Computed values

SiFCH3* dissociation to SiCH3* + F* over the hexagonal MoSi2(10-11) surface with Si termination; optB88-vdW//rev-vdW-DF2 (remark: not checked against measurements); reaction energy with each species adsorbed separately -0.05 eV
Al5W (space group P6322), W on Al's site paired with interstitial Al, lowest such form found; PBEsol + dilute-defect thermodynamics with r²SCAN vibrations (remark: not checked against measurements); log₁₀ of the thermal-equilibrium defect concentration per lattice site at 400 °C at exact stoichiometry -39.1; log10 of the equilibrium defect concentration per lattice site at 400 °C with 0.2 at.% excess Al -45.6; log10 of the equilibrium defect concentration per lattice site at 400 °C with 0.2 at.% excess W -32.4
HfGa (space group Pbcm), r2SCAN structure, axes c < b < a; DFT (PBEsol); specific Sharvin conductance, (001) plane 0.357 ×10¹⁵ S/m²; specific Sharvin conductance, (100) plane 0.134 ×10¹⁵ S/m²; specific Sharvin conductance, (010) plane 0.236 ×10¹⁵ S/m²; specific Sharvin conductance, (110) plane 0.211 ×10¹⁵ S/m²; specific Sharvin conductance, (101) plane 0.324 ×10¹⁵ S/m²; specific Sharvin conductance, (011) plane 0.328 ×10¹⁵ S/m²
amorphous 1:4:1 indium-gallium-zinc oxide, O atom (neighbours Ga at 1.85 Å (which has 3 O), Ga at 1.85 Å (4 O), Ga at 1.92 Å (5 O); 2.95 Å from the defect) at an O vacancy (charge +1; the missing O was bonded to 1 In and 2 Ga; nearest metals Ga at 1.7 Å, Ga at 2.2 Å, In at 2.5 Å, Ga at 3.1 Å and Ga at 3.4 Å); HSE06 on r²SCAN geometries (remark: a learned potential made the glass; this form is never the stable one in HSE06); s-like net spin within the atom's PAW radius 0.008 electrons; on-site p spin magnetisation within the PAW radius 0.054 electrons
a-Si2N2O (1.7 NH2 nm⁻², 3.4 OH nm⁻², 3.4 NH nm⁻²), etch step (*NH)(*O)SiF2 + HF(g) + H2O(g) → (*O)SiF3···*NH2 + H2O(g) (HF adding across the Si-N back bond, with H2O as the proton's relay; once the site has reacted with 1 HF), at the Si that starts bonded to F at 1.58, F at 1.60, O at 1.62 and N at 1.68 Å, 1.18 nm² cell; rev-vdW-DF2//r²SCAN+rVV10 (remark: not checked against measurements; one patch of a glass that a learned potential made; one site of one small amorphous model; the surface is metastable, as it has a lower form); combined adsorption energy E_ads of both molecules in the pre-reaction complex (negative if favourable) -1.23 eV
reduced-density amorphous InGaZnO4 (ρ = 5.24 g cm⁻³), Ga atom (bonded to 5 O at 1.85 to 2.15 Å), defect-free, quenched sample 2; DFT (r2SCAN) (remark: such values missed their lab check; a learned potential made the glass); C_Q(⁷¹Ga) -17.3 MHz; EFG asymmetry parameter η 0.39
amorphous SiO2 with 4.1 OH per nm², reaction O-H* + Ru(dmbd)(CO)3 → O-Ru(CO)3(dmbd·H)* (Ru(dmbd)(CO)3 = tricarbonyl(2,3-dimethylbutadiene)ruthenium) at a full inhibitor layer of (dimethylamino)trimethylsilane (bound by SiMe3(NMe2) + H* → SiC3H9* + C2H7N; 2.8 per nm²), 1.45 nm² cell; HSE06-D3(BJ)//r²SCAN+rVV10 (remark: not checked against measurements; one patch of a glass that a learned potential made; the slab has a lower form); reaction energy from the separated reactants to the adsorbed products 1.57 eV
clean Si(001)-2×1, reaction Si2H6(g) → SiH3* + SiH3* (dissociative adsorption; the two halves go to the two atoms of one dimer) at whichever two nearby dimer atoms give the lowest path (bare Si and bare Si), 2.36 nm² cell; rev-vdW-DF2//r²SCAN+rVV10 (remark: not checked against measurements); E_ads before reaction (negative = bound) -0.60 eV; E(product) − E(separated reactants) -2.36 eV
bare anatase-phase TiO2 (101) substrate, O atom (bonded to Mo, and to Ti of the surface) of intact adsorbed MoO2Cl2, coverage 0.86 per nm²; HSE06 ΔSCF on r²SCAN+rVV10 geometries (remark: not checked against measurements; partly dissociated, with a bond stretched by over 18%); O 1s binding energy minus that of O bonded to Mo in gaseous MoO2Cl2 -2.06 eV
amorphous HfF4, reaction Hf(hfac)3* + F* + Hhfac(g) → Hf(hfac)4* + HF(g) at a top Hf atom (originally bonded to 6 F), 1.39 nm² cell; RPBE//r²SCAN+rVV10 (remark: not checked against measurements; a state may be metastable; crowded by its periodic images; includes a rearrangement of the surface; one site of one small amorphous model); reaction energy of ligand uptake 0.63 eV
e + VOBr3 → O + VBr3+ + 2e (dissociative ionization, gas phase); B2GP-PLYP-D3(BJ)//ωB97X-D3(BJ) (remark: not checked against measurements); thermochemical reaction threshold ΔE(0 K) 15.07 eV
unsupported 8-cation-layer HfO2 (112) slab cleaved from the tetragonal P42/nmc phase, indexed on a 3.6 × 3.6 × 5.2 Å cell, with 1 HCl taken up on each face per 36 Å² cell; LDA on r²SCAN+rVV10 geometries (remark: not checked against measurements; it may have no barrier to the lower form; sensitive to the arrangement of H; only metastable); unsigned vacuum potential jump ΔV_vac between opposite faces 0.01 eV
CH3C(C)C(ads) → CH2C(C)C(ads) + H(ads) on the Ni(111) surface; RPBE//rev-vdW-DF2; activation energy from the adsorbed reactant 1.55 eV
uncovered (111) face of rhodium, W atom (bonded to 6 F, and to Rh of the surface) of intact adsorbed WF6, coverage 1.01 per nm²; RPBE ΔSCF on r²SCAN+rVV10 geometries (remark: not checked against measurements; less sure for a transition metal in a compound); XPS chemical shift of W 4f7/2 vs. W bonded to 6 F in WF6(g) (adsorbate-free surface work function added) -6.07 eV
second transition state in the aqueous cleavage of the Si-C bond of Si(OH)3-CH3 (a cluster model of a low-k organosilicate) by F⁻ with NH4⁺, 3 further explicit waters, etchant at 1 mol/L, its parts already together, associative path; at this point: Si-C breaks and H transfer; B3LYP-D4/C-PCM; length of the Si–C bond to the leaving group 2.442 Å; magnitude of the imaginary vibrational frequency 1303 cm^-1
GaN (P63mc) with Te on 2.08% of the N sites (9.2×10²⁰ cm⁻³), periodic array of neutral dopants, at the undoped r2SCAN lattice, no spin-orbit coupling; HSE06 on r²SCAN geometries (remark: this method missed its lab check); computed bandgap shift upon doping, measured between the host-like band edges -0.240 eV
Ca2InN (space group Cmcm), r2SCAN structure, axes a < c < b; DFT (r2SCAN); average Fermi velocity 5.33 ×10⁵ m/s
gas-phase reaction AlMe2(O2CH) → AlHMe2 + CO2; ωB97M-V//PBE0-D3(BJ) (remark: not checked against measurements); reaction enthalpy at 298 K 188.8 kJ/mol; ΔG (298 K, 1 bar) 141 kJ/mol; ΔG (500 K, 1 bar) 109 kJ/mol; ΔG (700 K, 1 bar) 77 kJ/mol
gaseous Fe(CO)(NO), name: carbonyl(nitrosyl)iron; ωB97X-D3(BJ); r(Fe-C) 1.837 Å; r(Fe-N) 1.743 Å; ∠C–Fe–N 136 deg
Al(CH3)Cl2* on Al/Ni-terminated NiAl(110); detailed balance with unit sticking on RPBE//rev-vdW-DF2 (remark: the same calculation in rev-vdW-DF2 missed its lab check on binding energies); lg(k_des/s⁻¹) at T = 200 °C 11.2; lg(k_des/s⁻¹) at T = 300 °C 12.1; lg(k_des/s⁻¹) at T = 400 °C 12.8
borophosphosilicate glass (BPSG) with 3 B and 2 P atoms per 14 Si atoms (Si28B6P4O75 cell), reaction P=O + NH3 → P(NH2)-OH of one molecule with one P=O bond, at one 1.45 Å bond picked as typical, with the attacked P bonded to O at 1.45, O at 1.56, O at 1.57 and O at 1.58 Å, and the double bond's O to 1 P; transition-state theory on r²SCAN+rVV10 (remark: not checked against measurements; the glass is a bond-switching model; no tunnelling or back reaction); log10(A/s⁻¹) at 25 °C (ZPE term included in A) 12.2; log10(k/s⁻¹) at 400 °C, with the molecule already next to the bond -1.7; log10 per-bond rate (s⁻¹, equilibrated with 1 bar of gas, 400 °C) -4.8; log10(A/s⁻¹) at 400 °C (ZPE term included in A) 11.3; log10(k/s⁻¹) at 900 °C, with the molecule already next to the bond 3.5; log10 per-bond rate (s⁻¹, equilibrated with 1 bar of gas, 900 °C) -0.4
gas-phase formation of Cu(SiH3) and SiH3I from CuI and Si2H6 by silylation; ωB97X-D3(BJ); Cu–I bond distance (reacting bond, first reactant) 2.37 Å; MBO of the reacting Cu–I bond in reactant 1 1.04; Hirshfeld charge of Cu in the first reactant 0.36 e; reacting Si–Si bond distance in reactant 2 2.33 Å; Mayer bond order for the Si-Si bond of the second reactant that undergoes reaction 0.95; Hirshfeld atomic charge of Si at the reaction center in reactant 2 0.2 e
cubic In2O3, N-on-O substitution (N_O), charge -1, atom: In with 1 N at 2.14 Å and 5 O at 2.16 to 2.30 Å, 2.1 Å from the defect; HSE06 ΔSCF on r²SCAN geometries (remark: such values missed their lab check, which had only other elements); In 3d XPS chemical shift vs. the equivalent site in the defect-free crystal -0.74 eV; ΔE_B(In 3d) relative to the perfect-crystal In site average -0.73 eV
amorphous Ga-Zn oxide (Ga:Zn = 2:1), Ga atom (with a share of the trapped electrons; neighbours O at 1.88, 1.92 and 1.93 Å; nearest metal Zn at 2.35 Å; 3.33 Å from the defect) at interstitial H (charge -1; as a hydroxyl; nearest metals Ga at 2.4 Å, Zn at 2.4 Å, Ga at 2.7 Å, Ga at 2.9 Å and Ga at 2.9 Å); DFT (r2SCAN) (remark: not checked against measurements; a learned potential made the glass; metals trap two of the electrons, and in HSE06 such forms are almost never as stable as charge +1; includes a lasting rearrangement of the glass; without the cell's charged background, about 0.2 eV higher per unit of positive charge; with the core hole its sign may differ); initial-state Ga 1s core-level shift (CLS) from the mean Ga binding energy in the defect-free film -0.34 eV; initial-state contribution to the Ga 1s binding energy shift, referenced to the same atom with no defect present -0.55 eV